First-principles data

HSE06 on r²SCAN geometries predicts that an O atom (bonded to 4 In at 2.11 to 2.25 Å) in a-InGaZnO (In:Ga:Zn = 10:1:1) (quenched structure 7, no defects) (remark: such values missed their lab check; a learned potential made the glass) has a ¹⁷O C_Q of 2.84 MHz. TASK gives N_O + F near the interface of amorphous HfO2 on amorphous In2O3 (in the amorphous In2O3, 0.6 Å away from interface 1) (remark: one site in one model; a metastable level in HSE06; the glass itself may hold the carrier; the defect moves or rebonds away from this site; includes a wider rearrangement of the stack; an unsure charge correction; its depth differs with its charge; the same calculation in HSE06 missed its lab check) a Fermi level above the amorphous In2O3 VBM at which charge states +3 and +2 have equal formation energy of 1.54 eV. LDA on r²SCAN+rVV10 geometries gives a shorted capacitor of tetragonal (P4mm) PbTiO3 (001) between Pt(001) electrodes (17 cation planes thick, ending in PbO, fcc Pt strained to fit the film, abrupt single-domain model, with Ba in place of all the outermost cations at its top interface) (remark: not checked against measurements; carriers spilled into the film in r2SCAN+rVV10, so barriers and fields reflect a pinned band edge, not the interface; such voltages were far off in lab checks, mostly with the wrong sign) a V_bi at D = 0 (top electron barrier minus bottom) of -0.38 V. r²SCAN predicts that an In atom (bonded to 5 O; 3.95 Å from the defect) at interstitial H (charge +1; as a hydroxyl; nearest metals Ga at 2.4 Å, Ga at 2.4 Å, In at 2.8 Å, In at 2.9 Å and Ga at 3.0 Å) in a-In-Ga-O (cation ratio In:Ga = 1:1) (remark: such values missed their lab check, which had only other elements; a learned potential made the glass; includes a lasting rearrangement of the glass; the sign means little, as η is near 1) has a C_Q(¹¹⁵In) of -190 MHz and an electric field gradient asymmetry parameter of 0.95. PBEsol ΔSCF on r²SCAN geometries gives a complex of fluorine on the oxygen site and an interstitial hydrogen atom (F(O)–H(i)) in zircon (ZrSiO4) (charge 0, atom: Si with 1 H at 1.45 Å, 3 O at 1.64 to 1.65 Å and 1 F at 2.12 Å, 1.5 Å from the defect) (remark: such values missed their lab check; the frozen core may make Si's shifts 10 to 20% too large) a Si 2p XPS chemical shift relative to the defect-free host of -0.47 eV. LDA predicts that perovskite-type BaZrO3 in which calcium replaces 1 of the barium atoms in 8 formula units (stress-relaxed, space-group Pm, pseudocubic cell edges a ≤ b ≤ c) (remark: not checked against measurements; the perovskite cell's tilts and polarity may come from its cation order) has a mean interoctahedral B–X–B bond angle of 167.3 degrees and a max. cell-angle deviation from 90° of 0.1 degrees. r²SCAN+rVV10 predicts that a free-standing (001) slab of polar orthorhombic (Pca21) Hf0.5Zr0.5O2 with 6 cation layers (polar axis c, Hf and Zr in alternate planes, 1×2 cell, with 2 × (OH⁻ added on the positive face and H⁺ added on the negative face), doped with 1 Ce for Hf per 53 Å² cell, dopants in the outermost cation layer at the polarization's positive face) (remark: this method missed its lab check) has a segregation energy per Ce atom from the film center, negative if favored of -0.808 eV per Ce. HSE06 ΔSCF on r²SCAN geometries predicts that a Zn atom (with a share of the trapped electrons; neighbours O at 2.00, 2.06 and 2.16 Å; nearest metal Ga at 2.45 Å; 2.4 Å from the defect) at an O vacancy holding one H (charge -1; as H on metal; the missing O was bonded to 2 In and 2 Zn; nearest metals In at 2.2 Å, In at 2.3 Å, Zn at 2.4 Å, Ga at 2.9 Å and Zn at 3.0 Å) in a-InGaZnO (In:Ga:Zn = 2:1:3) (remark: not checked against measurements; a learned potential made the glass; it may ionize in a larger cell; metals trap two of the electrons, and in HSE06 such forms are almost never as stable as charge +1; without the cell's charged background, about 0.2 eV higher per unit of positive charge) has a Zn 2p chemical shift in binding energy, referenced to the average of all Zn sites in the defect-free film of -0.06 eV. RPBE on rescaled r²SCAN geometries predicts that a freestanding nanowire (growth direction [0001], diameter 1.59 nm) of WC [P-6m2] (54-atom W27C27 repeat unit) (remark: functionals differ widely on its moments) has a density of states at the Fermi level of 0.601 states/(eV atom). HSE06-D3(BJ)//r²SCAN+rVV10 predicts that the etch step ClF3(g) → ClF2 (on 1 As and 1 In) + F (on 1 In) (ClF3 breaking its Cl-F bond) on clean InAs(110) (1.57 nm² slab model) (remark: not checked against measurements) has a ΔE (separated reactants → product) of -3.59 eV. GGA-PBEsol predicts that an ordered alloy with Ir substituting for 1 of 16 W atoms in W [Im-3m] (neutral W15Ir supercell, space group Pm-3m, uniaxial tension along [100], transverse stresses relaxed) (remark: not checked against measurements; earlier instabilities weren't tested) has an ideal tensile strength (first maximum of the true stress) of 23.1 GPa, an engineering strain at the peak of the tensile stress–strain curve of 11.4 % and a relative change in theoretical tensile strength σ_th vs. the pure host of -22.7 %. r²SCAN predicts that vacancy-assisted silicon migration in ScAl [Pm-3m] (occupying the Al lattice site, associated with a missing Al atom) has a QTAIM (Bader) net atomic charge of Si at the saddle point of -2.02 e, a magnetic moment of Si at the transition state of 0 Bohr magnetons, a relaxation volume ΔV_rel at the transition state of 4.8 Å^3, a shortest Si-Sc interatomic distance at the saddle point of 2.83 Å and a shortest Si-Al interatomic distance at the saddle point of 3.41 Å. r²SCAN+rVV10//rev-vdW-DF2 gives TiBr4 adsorbed on Al-terminated γ-TiAl(110) precovered with 3.7 CH3CH(CH2)CH3 per nm² (lateral cell area: 1.37 nm²) (remark: may include a further rebuilding of the surface; the slab's lower magnetic state isn't used; a rough estimate, and no saddle) an energy for the molecule to squeeze through the adlayer, with the gas-phase molecule as zero of 1.07 eV. HSE gives a complex of niobium on the hafnium site and an interstitial hydrogen atom (Nb(Hf)–H(i)) in m-HfO2 (charge +1, spin 1/2, about C1 symmetry, nucleus: Nb with 7 O at 2.05 to 2.20 Å and 1 H at 2.33 Å, part of the defect and with the most spin) (remark: transition-metal guests' couplings missed their lab check; much of the isotropic part may be the PAW potential's error; the PAW potential put a test molecule's isotropic part far off; the orbital term is left out, and may be large) an isotropic hyperfine parameter a(⁹³Nb) of -265 MHz. LAK with a full core hole on r²SCAN geometries predicts that an O atom (neighbours Zn at 2.03 Å (which has 5 O), In at 2.15 Å (5 O), In at 2.16 Å (6 O), In at 2.21 Å (5 O)) in amorphous In-Ga-Zn oxide (In:Ga:Zn = 5:1:6) (defect-free, quenched sample 5, 1 eV broadening, energy scale calibrated to ZnO's measured peak) (remark: such values missed their lab check; a learned potential made the glass) has a leading-edge position of the O K-edge XAS at σ_abs = 0.25 Mb of 531.29 eV, an intensity-weighted mean energy of the O K-edge absorption (528–548 eV) of 538.40 eV, an O K-edge XANES peak energy (peak 1 of 4) of 533.3 eV, an absorption peak position E_peak at the O K edge (peak 2 of 4) of 537.2 eV, an energy position of peak 3 of 4 in the O K-edge absorption spectrum of 539.9 eV and a 4th peak energy in O K-XANES (of 4 peaks) of 544.5 eV. rev-vdW-DF2 gives N$_2$H$_4$* → NH$_2$NH* + H* on Ru(10$\bar{1}$5) already carrying 8.9 × 10¹⁴ O adatoms/cm² (1.35 nm² surface supercell) (remark: not checked against measurements; the layer rearranges into a higher form than its reference, and a lower one may exist; the search may have missed a lower arrangement of the layer) a reaction energy with each species adsorbed separately of 0.60 eV.